[DFT-HSE06] Si2Se2SO [#5] (remark: doubtful: it includes the strain energy of another functional's geometry): energy of mixing ΔE_mix (reference states: Si2S3O and Si2Se3O, both in space group C2) = 2.280 meV/atom